crystal & system & theory & remark & C_Q (e²qQ/h) of ²H [MHz] & electric-field-gradient (EFG) asymmetry η \\
\hline
low-density amorphous structure of InGaZnO4 at 4.75 grams per cubic centimetre & H atom (neighbours Ga at 1.73 Å (which has 3 O), Ga at 1.75 Å (3 O); nearest O at 2.62 and 2.65 Å) at an O vacancy holding one H (charge +1; as H on metal; the missing O was bonded to 2 Ga and 1 Zn; nearest metals Ga at 1.7 Å, Ga at 1.9 Å, Zn at 2.3 Å, Ga at 3.6 Å and In at 3.8 Å) & LAK on r2SCAN geometries & such values missed their lab check, which had only other elements; a learned potential made the glass & 0.057 & 0.53 \\